Calculations on phosphorus grain-boundary diffusion along the CSL Σ5 (310)[001] symmetric tilt boundary in face-centred cubic copper with GGA-PBEsol (remark: the same calculation in r2SCAN missed its lab check; may depend on the cell's width) yield a P interstitial/interstitialcy migration energy, [1-30] direction of 1.45 eV.